rev-vdW-DF2 gives BHOC(CF3)(CHC(CF3)(O)) on Rh(100) (remark: this method missed its lab check; some starts fell apart, so it may be short-lived) a formation energy (against BH3(g), H2O(g), CH4(g), HF(g) and H2(g)) of 5.67 eV.